First-principles data

formula & symmetry & system & measured & method & result \\
\hline
trigonal ZnLiNaO2 & P3m1, No. 156 & - & - & PBEsol & calculated lowest direct bandgap 1.626 eV \\
Sc3GaAl2N6 & Cm & - & - & SCAN & calculated lowest direct bandgap 3.171 eV \\
triclinic C10H16N2O2 & P-1, No. 2 & - & - & HSE06+D3(BJ) & calculated lowest direct bandgap 4.231 eV \\
rhombohedral ordered Cd0.5Mg0.5S0.5Se0.5 & R3m, No. 160 & - & - & PBEsol & calculated lowest direct bandgap 1.137 eV \\
trigonal Zn3Be3S4Te2 & P3m1, No. 156 & (0001) plane strained biaxially by +1.5%, remaining dimensions unchanged & - & HSE06 & calculated lowest direct bandgap 2.301 eV; strain energy 4.586 meV/atom; avg. in-plane stress (+ = tension) 2.494 GPa \\
monoclinic BaSiS3 & C2/m, No. 12 & - & - & HSE06 & calculated lowest direct bandgap 4.108 eV; harmonic average of the effective mass of holes over crystal directions 1.563 m₀ \\
tetragonal Li2BaGeS4 & I-42m, No. 121 & - & band gap 3.66 eV (tetragonal) & r²SCAN & calculated lowest direct bandgap 2.583 eV \\
orthorhombic PbGe2SSe2 & Imm2, No. 44 & - & - & HSE06 & calculated lowest direct bandgap 0.728 eV \\
rhombohedral ordered Mg0.25Cd0.75S0.5Se0.5 & R3m, No. 160 & - & - & HSE06 & calculated lowest direct bandgap 1.946 eV \\
monoclinic ordered CuTlSi0.5Ge0.5Se4 & C2, No. 5 & using the Cu2In2SiGeSe8 cell parameters & - & HSE06 & calculated lowest direct bandgap 1.243 eV \\
orthorhombic CuYS2 & Pnma, No. 62 & - & - & HSE06 & calculated lowest direct bandgap 2.823 eV; relative energy E_rel (reference: C2/m structure) 0.80 meV/atom \\
tetragonal Ti3Ca4O10 & I4/mmm, No. 139 & P = 20 GPa & - & HSE06 & calculated lowest direct bandgap 3.937 eV \\